Simulation summary

The (100) surface of LiSbF4 (P213) (ending in F over F, Sb and Li) was studied in DFT (r2SCAN), where its F surface-atom displacement along the outward normal, referenced to the slab center equals 0.16 Å.
Within hybrid DFT (HSE06), Sn on In's site in CuAu-I ordered InGaAs2 (P-4m2) (an ordered alloy) is found to have a M_tot (q = +1) of 0 μ_B.
Within r²SCAN with HSE06 band edges, Co at the In position (CoIn) in bixbyite In2O3 (Wyckoff site 8a, (x, y, z) = (0, 0, 0), atomic chemical potentials minimizing the defect formation energy) (remark: further charges may be stable) is found to have a formation energy E_f of the defect with charge +2 for a Fermi level at the top of the valence band of -0.91 eV, a formation energy E_f of the defect with charge +1 for a Fermi level at the top of the valence band of -0.51 eV, a formation energy E_f of the defect with charge 0 for a Fermi level at the top of the valence band of 0.97 eV and a formation energy E_f of the defect with charge -1 for a Fermi level at the top of the valence band of 3.64 eV.
S on the Cd site (SCd) in Mg5CdS6 (C2/m) (at the chemical potential limit most favorable to the defect) was studied in r²SCAN with HSE06 band edges (remark: further charges may be stable), where its formation energy for EF in the middle of the band gap equals 1.88 eV.
Ni at the As position (NiAs) in SbAs3Se6 (P2_1/m) (2e Wyckoff site, (x, y, z) = (0.59, 0.25, 0.63)) was studied in r²SCAN+rVV10 with HSE06 band edges, where its unpaired electron count at charge +1 equals 0.00, its unpaired electron count at charge 0 equals 1, its unpaired electron count at charge -1 equals 2 and its unpaired electron count at charge -3 equals 0.00.
Within DFT (r2SCAN), LiBiF6(0001) surface (R-3) (top layer half a plane of Li, then 3 F, from the bulk band edges) is found to have a conduction band minimum below the vacuum level of 6.11 eV.
A self-trapped hole polaron in La3Mo4O16F (P-1) was studied in DFT (r2SCAN), where its self-trapping energy equals 1.06 eV, its trap level above the valence band edge equals 2.62 eV and its lattice deformation energy equals 1.56 eV.
Within r²SCAN+rVV10 with HSE06 band edges, a vacancy on the K sublattice (VK) in K2GeSe3 (P-1) (2i site at (0.1, 0.2, 0.12)) (remark: further charges may be stable) is found to have a luminescence band width at 300 K for capture of an electron by the defect with charge 0 of 0.53 eV.
Within DFT (r2SCAN), Li2AuSn2(101) surface (I4_1/amd) (top layer Sn, then Li) is found to have a work function φ of 3.73 eV.
Within DFT (r2SCAN), Sc5NiPd4(100) surface (P4/mmm) (top layer NiPd4, then 5 Sc) is found to have a work function φ of 4.47 eV.
Within r²SCAN with HSE06 band edges, F on O's site in K3(CO3)F (R-3c) (in the growth that favours it most) is found to have a formation energy E_f of the defect with charge +1 for a Fermi level at the top of the valence band of -0.80 eV, a formation energy E_f of the defect with charge 0 for a Fermi level at the top of the valence band of 2.02 eV and a formation energy E_f of the defect with charge -1 for a Fermi level at the top of the valence band of 5.63 eV.
Within r²SCAN with HSE06 band edges, interstitial H (H_i) in Ca5ZnO6 (C2/m) is found to have a (1+/1-) level relative to the valence band maximum of 3.73 eV and a (1+/1-) level's depth below the conduction band minimum of 1.41 eV.
Ag2BeSiS4(110) surface (I-4) (top layer half a plane of AgBe, then S, from the bulk band edges) was studied in hybrid DFT (HSE06), where its ionisation energy equals 6.47 eV.
Within r²SCAN with HSE06 band edges, Ba vacancy in Ba2ZnF6 (I4/mmm) (remark: further charges may be stable) is found to have an unpaired electron count at charge -1 of 1 and an unpaired electron count at charge -2 of 0.00.
Within DFT (r2SCAN), Nb3Cr3N(100) surface (Fd-3m) (top layer half a plane of Cr2N2, then 2 Cr) is found to have a sphere-integrated magnetic moment of the topmost chromium atoms of 3.46 μ_B.
The Te self-interstitial (Te_i) in zincblende CdTe was studied in hybrid DFT (HSE06), where its zero-phonon line for electron capture in charge state +1 equals 1.20 eV, its structural relaxation energy after a defect of charge +1 captures an electron equals 0.21 eV, its average phonon energy for electron capture in charge state +1 equals 17 meV, its lower bound on the HR factor for electron capture at charge +1 equals 12.7, its classical electron capture barrier ΔEb (initial charge +1) equals 1.14 eV and its vertical emission energy for radiative electron capture by the +1 state equals 0.99 eV.